DFT results

LAK gives Ca2MoO5 (C2) a computed direct band gap of 3.543 eV.
PBEsol predicts that a neutral Sb-on-Ga antisite defect (SbGa) (site 4 of 6) in Ga6AlSb7 (Cm) (42-site supercell) (remark: doubtful) has a M_tot per cell of 0.444 μB and a largest on-site spin moment of 0.044 μB.
r2SCAN gives SnGe3Si9C (Cm) a cell volume per atom of 19.8 Å^3/atom.
HSE06 gives S incorporated on the Se sublattice (SSe) in germanium diselenide (GeSe2) (I-42d) (1 in every 32 substituted) a computed maximum bandgap in the neighbourhood of the Fermi energy of 2.671 eV and a computed highest occupied to lowest unoccupied eigenvalue gap of 2.671 eV. Experiment gives undoped GeSe2 (amorphous) an optical gap of 2.2 eV (optical absorption).
r2SCAN+SOC predicts that Cd incorporated on the Nb sublattice (CdNb) (site 1 of 3) in BaNb7O9 (P4/mmm) (1 in every 14 substituted) (remark: doubtful) has a density of states within about 0.4 eV of the Fermi energy of 0.227 states/eV per atom.
HSE06 predicts that the (0001) facet of La2Pd6P (R-3m) (5.7 Å thick) has a work function of 4.36 eV.
HSE06 gives K5LiSbAs (R3m) a computed VBM–CBM gap of 1.02 eV.
r2SCAN predicts that the (0 1 0) facet of IrSbS (Pca21) (18.1 Å thick) has a CBM depth below vacuum of 4.52 eV.
PBEsol gives Cr substituting for Mo in Mo3Al2C (P4132) (1 in 12) a cell parameter a of 6.798 angstrom, an average distance from the dopant site to its 2 nearest neighbors of 2.025 angstrom and a relative change in volume per atom of -1.026 %.
r2SCAN predicts that a neutral vacant Zn site (VZn) (site 1 of 3) in CdZn3Te4 (P1) (32-site supercell) has a mean outward NN displacement Δr around the defect of -0.102 angstrom and a greatest distance moved by any host atom of 0.172 angstrom.
N12 predicts that the (1 1 0) facet of Fe2NiGa (F-43m) (8.0 Å thick) has a density of states within about 0.2 eV of the Fermi energy of 0.817 states/eV per atom, a spin polarization near E_F of -35.80 % and a largest on-site spin moment of 2.601 μB.
HSE06 predicts that the (0 0 1) facet of AgPbAsS3 (P21/c) (10.9 Å thick) has a computed VBM–CBM gap of 2.42 eV.
HSE03 gives HfCrN (P4/nmm) a computed VBM–CBM gap of 0.00 eV.
HISS predicts that Cd substituting for Ga in Sr5Au2Ga (Fmmm) (1 in 4) has a density of states within about 0.4 eV of the Fermi energy of 0.591 states/eV per atom.
PBEsol+DMFT gives Cd incorporated on the Mn sublattice (CdMn) in MnZn2WO6 (R3) (1 in every 4 substituted) (remark: not the ground state) a largest local d moment surviving at long times in the paramagnet of 4.798 μB and a maximum short-time (τ = 0) d-shell moment of 4.819 μB.
SevenNet-l3i5 (machine-learned potential) gives BeAg2SiTe2Se2 (C2) a bulk modulus B of 43 GPa.
r2SCAN+rVV10 gives a nanosheet of SnMoSe4 (Cm) (number of layers: 1) a formation enthalpy of -0.22 eV atom⁻¹.
r2SCAN gives a neutral Ni-on-Co antisite defect (NiCo) (site 3 of 5) in Fe5Co5PtNi (Imm2) (24-atom supercell, referenced to the pure elements) a formation energy E_f of 0.50 eV.
PBEsol predicts that a neutral native Cu interstitial (Cu_i) in BaCuZn2 (R-3m) (32-site supercell) has a density of states within about 0.4 eV of the Fermi energy of 0.572 states/eV per atom.
SG4 gives a nanosheet of BiNO4 (Aem2) (number of layers: 1) an ionization potential of 8.07 eV.
HSEsol predicts that Pt3Cu4 (R3) has a density of states within about 0.4 eV of the Fermi energy of 0.431 states/eV per atom.
r2SCAN predicts that the (1 0 0) facet of Ca2Rh (I4/mcm) (10.4 Å thick) has a work function of 2.60 eV.
LDA gives MgYPt2 (Fm-3m) (remark: doubtful: it includes the strain energy of another functional's geometry) a formation enthalpy of -0.99 eV atom⁻¹.
MGGAC predicts that the (1 0 0) facet of Sr2Ni3 (Immm) (4.2 Å thick) has a work function of 2.71 eV.